DFT results

Within hybrid DFT (HSE06), Ru on Zr's site in Pb2ZrTiO6 (R3m) (with the pure elements as reservoirs) (remark: a hybrid suits this metal reservoir poorly; not checked against measurements) is found to have a formation energy (charge -1, Fermi level at VBM) of 9.86 eV and a formation energy (charge -2, Fermi level at VBM) of 12.21 eV.
Platinum in an interstitial position (Pt_i) in ferroelectric lithium tantalate (R3c) (chemical potentials referenced to the elemental phases) was studied in hybrid DFT (HSE06) (remark: a lower state may be missing; a hybrid suits this metal reservoir poorly; not checked against measurements), where its formation energy (charge 0, Fermi level at VBM) equals 4.85 eV, its formation energy (charge -1, Fermi level at VBM) equals 9.76 eV and its formation energy (charge -2, Fermi level at VBM) equals 14.75 eV.
Manganese in an interstitial position (Mn_i) in rhombohedral bismuth telluride (R-3m) (best-case growth conditions for incorporation, μ_Mn = -0.81 eV with the elemental standard state as zero) was studied in r2SCAN+rVV10 with HSE06 band edges (remark: a lower state may be missing; not checked against measurements), where its formation energy (charge +2, Fermi level at VBM) equals -0.40 eV and its midgap formation energy equals 0.44 eV.
Argon in an interstitial position (Ar_i) in alpha-aluminum fluoride (best-case growth conditions for incorporation, μ_Ar = 0 eV with the elemental standard state as zero) was studied in r2SCAN with HSE06 band edges (remark: a lower state may be missing; not checked against measurements), where its formation energy (charge +1, Fermi level at VBM) equals 2.17 eV, its formation energy (charge 0, Fermi level at VBM) equals 3.62 eV and its midgap formation energy equals 3.62 eV.
Rh on Cd's site in zinc-blende CdS (F-43m) (in the growth that favours it most, with chemical potentials relative to the elements of -0.25 eV for Rh and -0.72 eV for Cd) was studied in r2SCAN with HSE06 band edges (remark: not checked against measurements), where its formation energy (charge +2, Fermi level at VBM) equals 0.80 eV, its formation energy (charge +1, Fermi level at VBM) equals 1.10 eV, its formation energy (charge 0, Fermi level at VBM) equals 1.82 eV, its formation energy (charge -1, Fermi level at VBM) equals 4.08 eV and its midgap formation energy equals 1.82 eV.
Within r2SCAN with HSE06 band edges, gold substituting for gallium (Au_Ga) in luzonite Ga3AlAs4 (P-43m) (chemically ordered alloy, growth conditions giving the lowest formation energy, Δμ(Au) = 0 eV, Δμ(Ga) = -0.83 eV with respect to elemental Au and Ga) (remark: not checked against measurements) is found to have a formation energy (charge -1, Fermi level at VBM) of 2.25 eV, a formation energy (charge -2, Fermi level at VBM) of 3.11 eV and a midgap formation energy of 1.41 eV.
Tin substituting for selenium (Sn_Se) in antimonselite (antimony selenide) (substituting at Wyckoff site 4c with 3 Sb around it at a mean 2.87 Å, best-case growth environment for doping, Sn at -0.47 eV and Se at -0.48 eV versus their elemental reservoirs) was studied in r2SCAN+rVV10 with HSE06 band edges (remark: a lower state may be missing; not checked against measurements), where its formation energy (charge -1, Fermi level at VBM) equals 2.52 eV and its formation energy (charge -2, Fermi level at VBM) equals 3.53 eV.
Niobium substituting for arsenic (Nb_As) in As2Se3 (arsenic triselenide) (C2/m) (Wyckoff letter i, multiplicity 4, first shell of 6 Se, mean neighbour distance 2.68 Å, atoms exchanged with the pure elements) was studied in hybrid DFT (HSE06) (remark: a hybrid suits this metal reservoir poorly; not checked against measurements), where its formation energy (charge -2, Fermi level at VBM) equals -0.09 eV.
Within r2SCAN with HSE06 band edges, phosphorus substituting for oxygen (P_O) in trigonal yttrium oxyfluoride (optimal growth conditions for doping, P at -0.05 eV and O at -4.14 eV on a chemical-potential scale where the pure elements are 0) (remark: an unsure finite-size correction; not checked against measurements) is found to have a formation energy (charge +7, Fermi level at VBM) of -15.07 eV.
Strontium substituting for scandium (Sr_Sc) in cubic scandium oxide (Ia-3) (Wyckoff 8a site with 6 O neighbours, mean distance 2.12 Å, chemical potentials set to the elemental phases) was studied in hybrid DFT (HSE06) (remark: a hybrid suits this metal reservoir poorly; not checked against measurements), where its formation energy (charge +1, Fermi level at VBM) equals 4.87 eV.
Vanadium substituting for boron in zinc-blende boron nitride (optimal growth conditions for doping, V at -0.96 eV and B at -0.88 eV on a chemical-potential scale where the pure elements are 0) was studied in r2SCAN with HSE06 band edges (remark: not converged with the cell's size; not checked against measurements), where its formation energy (charge +2, Fermi level at VBM) equals 2.81 eV, its formation energy (charge +1, Fermi level at VBM) equals 3.59 eV, its formation energy (charge 0, Fermi level at VBM) equals 5.84 eV, its formation energy (charge -1, Fermi level at VBM) equals 11.45 eV, its formation energy (charge -2, Fermi level at VBM) equals 18.18 eV and its midgap formation energy equals 5.84 eV.
Within r2SCAN+rVV10 with HSE06 band edges, hydrogen substituting for tellurium (H_Te) in Bi3SbTe6 (R-3m) (ordered alloy, 6c site, 3 Bi neighbours at a mean 3.07 Å, most favourable growth conditions, Δμ_H = -0.71 eV and Δμ_Te = -0.22 eV relative to the elements) (remark: not checked against measurements) is found to have a formation energy (charge +3, Fermi level at VBM) of 2.14 eV, a formation energy (charge +2, Fermi level at VBM) of 2.48 eV, a formation energy (charge +1, Fermi level at VBM) of 2.04 eV, a formation energy (charge 0, Fermi level at VBM) of 2.69 eV, a formation energy (charge -1, Fermi level at VBM) of 3.13 eV and a formation energy (charge -3, Fermi level at VBM) of 3.69 eV.